Calculated properties

cubic GaCuPtMg (F4̄3m)
functional: PBEsol
near-Fermi-level density of states (DOS, window half-width ≈ 0.2 eV): 0.299 states/eV per atom
mean carrier speed at the Fermi energy: 10.65 10⁵ m/s
isotropic shear modulus μ (Hill approximation): 28.54 GPa
polycrystalline Young's modulus (Hill): 79.98 GPa
elastic stiffness c11: 142.1 GPa
elastic stiffness c12: 131.1 GPa